According to HSE06 ΔSCF on r2SCAN+rVV10 geometries, a surface Hf atom (bonded to 6 O, and to F of the adsorbate; 1.1 Å below the adsorbate-free surface's top heavy atom) beside reacted WF6 (split into F5OW (with O from the slab, on Hf) and F (on Hf)) on clean (001) face of HfO2 in the monoclinic phase (coverage 0.95 per nm²) (remark: its lab check passed, but had no case like this; the surface is metastable, as it has a lower form; its calibration, in a metal, may not carry over; other products may be lower; less sure for a transition metal in a compound) has a core-level Hf 4f7/2 binding energy (from the vacuum level of the adsorbate-free surface, calibrated to one measured line) of 21.96 eV.